Formula & Symmetry & Case & Method & Remark & Result \\
\hline
NH$_{2}$-functionalized α-cristobalite SiO$_{2}$(101) with 4.9 groups/nm² & - & reaction N-H* + Zr(NMe2)4 → N-Zr(NMe2)3* + HNMe2 (first ligand exchange), 1.63 nm² cell & rev-vdW-DF2//r²SCAN+rVV10 & not checked against measurements; the surface is metastable, as it has a lower form & E$_{ads}$ before reaction (negative = bound) -0.82 eV; net reaction energy including product desorption, from separated reactants to separated products -0.26 eV; reaction energy at the most stable site found, from separated reactants to separated products -0.63 eV; reaction energy ΔE, separated reactants → adsorbed products (before desorption) -1.18 eV; energy needed to release the adsorbed product into the gas phase 0.93 eV \\
the reaction cyclo[CH(CH3)CH2CH2CH2CH2]* → cyclo[C(CH3)CH2CH2CH2CH2]* + H* on Si-terminated PtSi(011) (axes b < a < c) & - & - & optB88-vdW//rev-vdW-DF2 & the same calculation in rev-vdW-DF2 missed its lab check; further bonds break past the saddle & forward barrier E$_{a}$,fwd, referenced to the adsorbed reactant 1.07 eV; transition-state energy relative to the gas-phase reactant 0.43 eV \\
Cu$_{2}$O(100) slab with 5.6 bridge-bonded OH per nm² (native Cu oxide model) & - & reaction O-H* + Hf(OiPr)4 → O-Hf(OiPr)3* + iPrOH (Hf(OiPr)4 = tetraisopropoxohafnium), 1.43 nm² cell, gas at 10 Pa & transition-state theory on optB88-vdW//r²SCAN+rVV10 & r2SCAN+rVV10 missed its lab check on sticking probabilities; crowded by its periodic images; includes a rearrangement of the surface & log10(net TOF / s⁻¹) at 150 °C, without competing reactions 4.1; log10(net TOF / s⁻¹) at 250 °C, without competing reactions 4.1; log10(net TOF / s⁻¹) at 350 °C, without competing reactions 4.0; log10(net TOF / s⁻¹) at 450 °C, without competing reactions 4.0 \\
Al$_{3}$Zr & I4/mmm & aluminum-site vacancy (VAl), the 4e Al site, D023 structure & PBEsol + defect scattering theory & not checked against measurements & direction-averaged residual resistivity per atomic percent in the dilute limit 19.1 μΩ cm per at.% \\
GaMe3 adsorbed on β-Si3N4(0001) with 6.0 NH2 and 6.0 NH per nm² & - & coverage 0.67 per nm², intact & CCSD(T)-corrected RPA+rSE//r²SCAN+rVV10 & not checked against measurements & adsorption energy, negative when adsorption is favourable -1.01 eV \\
MoSi$_{2}$ & I4/mmm & C11b structure, under a constant hydrostatic pressure of 8 GPa, in tension along [001], other stresses relaxed, stress and strain counted from the hydrostatic state & r2SCAN & - & effective elastic modulus of the slowest sound wave at tensile strain ε = 10% 105.6 GPa \\
the reaction SiH3SiH2SiH2* → SiH3SiH2* + SiH2* on Si-terminated Mo5Si3(110) & - & - & harmonic transition-state theory on r²SCAN+rVV10//rev-vdW-DF2 & the same calculation in rev-vdW-DF2 missed its lab check on barriers; a bond is so stretched that an adsorbate may be little more than its pieces & log10 k$_{fwd}$ (s⁻¹) at 200 °C 7.3; log10 k$_{fwd}$ (s⁻¹) at 300 °C 8.3; log10 k$_{fwd}$ (s⁻¹) at 400 °C 8.9 \\
amorphous mixed oxide of indium, gallium and zinc in the atomic proportions 2:3:1 & - & Zn atom (bonded to 4 O; 2.89 Å from the defect) at an O vacancy (charge +2; the missing O was bonded to 1 In, 1 Ga and 1 Zn; nearest metals In at 2.8 Å, Zn at 2.9 Å, Ga at 3.1 Å, In at 3.3 Å and Ga at 3.5 Å) & HSE06 on r²SCAN geometries & such values missed their lab check; a learned potential made the glass; includes a lasting rearrangement of the glass & ⁶⁷Zn quadrupolar coupling constant C_Q 32.9 MHz \\
In-doped wurtzite Ga$_{0.75}$Sc$_{0.25}$N with In on 2.08% of cation sites & - & stress-free, one quasi-random Ga35Sc12InN48 cell & r²SCAN+rVV10 & not checked against measurements & longitudinal wave velocity along the c axis at constant electric displacement 7.31 km/s \\
amorphous indium zinc oxide with an atomic In:Zn ratio of 1:3 & - & O atom (bonded to 2 In and 2 Zn at 1.98 to 2.25 Å), defect-free, quenched sample 1 & HSE06 on r²SCAN geometries & such values missed their lab check; a learned potential made the glass & ¹⁷O C_Q 1.76 MHz \\
mono-H-terminated Si(111), one H per top-layer Si & - & etch step (*Si)SiF3 + HF(g) → *SiH + SiF4(g) (HF breaking the last Si-Si back bond), 1.15 nm² cell & transition-state theory on HSE06-D3(BJ)//r²SCAN+rVV10 & r2SCAN+rVV10 missed its lab check on barriers & log10 of the reaction rate per free site (s⁻¹) from the gas at 1 Torr and 25 °C -20.4; log10 of the reaction rate per free site (s⁻¹) from the gas at 1 Torr and 250 °C -10.6; log10 of the reaction rate per free site (s⁻¹) from the gas at 1 Torr and 600 °C -5.3; log10 of the rate constant (s⁻¹) from the adsorbed state at 25 °C -14.0; log10 of the rate constant (s⁻¹) from the adsorbed state at 250 °C -3.2 \\
Al adatom on Al/Y-terminated C15 Al2Y(110) & - & ideal cut, lowest-energy termination & PBEsol & the same calculation in r2SCAN missed its lab check on pure metals' adatoms; a lower path may exist; this ideal face wouldn't be stable in equilibrium & hopping barrier across [-110] 2.07 eV \\
zero-bias junction of w-Zn$_{0.67}$Mg$_{0.33}$O(0001) with N-terminated NbN(111) on both sides & - & 8 cation planes thick, ordered alloy with zigzag chains of the rarer cation, rock-salt NbN strained to fit the film, abrupt single-domain model & LDA on r²SCAN+rVV10 geometries & the same calculation in HSE06 missed its lab check; an electrode reconstructed; a band edge is near the Fermi level in r2SCAN+rVV10, so carriers may spill into the film & n-type SBH (polarization away from the interface) -0.15 eV; n-type SBH (polarization into the interface) 0.01 eV; hole barrier height for polarization directed away from the interface 1.82 eV; Schottky barrier for holes Φ$_{Bp}$ (P toward the contact) 1.66 eV \\
gaseous nPrSH⁺ & - & doublet, cation of: 1-propanethiol & ωB97X-D3(BJ) & - & minimum C-H bond length 1.090 Å; longest C–H bond length 1.102 Å; shortest C–C bond 1.526 Å; largest bonded C–C distance 1.536 Å; carbon–sulfur bond length 1.777 Å; sulfur–hydrogen bond length 1.353 Å \\
amorphous InGaZnO4 of low density (5.24 g/cm³) & - & Zn atom (neighbours O at 1.97, 2.00 and 2.03 Å; H at 1.66 Å; nearest metal Zn at 2.80 Å; 1.66 Å from the defect) at interstitial H (charge -1; as H on metal; nearest metals Zn at 1.7 Å, Zn at 1.8 Å, Ga at 3.3 Å, In at 3.5 Å and In at 3.6 Å) & r2SCAN & such values missed their lab check; a learned potential made the glass; usually not the lowest form at this charge; includes a lasting rearrangement of the glass & ⁶⁷Zn quadrupolar coupling constant C_Q -12.9 MHz; electric-field-gradient (EFG) asymmetry η 0.24 \\
InBi & P4/nmm & r2SCAN structure & r²SCAN+SOC + Boltzmann transport with a constant relaxation time & the same calculation in r2SCAN missed its lab check on Hall coefficients for a constant mean free path; without dispersion, so weakly bound layers or chains may lie too far apart; the mean Hall coefficient's sign depends on the scattering that is assumed & ordinary R$_{H}$ at 295 K (H ∥ a, low-field limit, negative if electron-like) 39.1 ×10⁻¹⁰ m³/C; normal Hall coefficient at 295 K in a weak magnetic field parallel to c (negative for n-type conduction) -0.129 ×10⁻¹⁰ m³/C; directionally averaged low-field Hall coefficient R$_{0}$ at T = 295 K 26.1 ×10⁻¹⁰ m³/C \\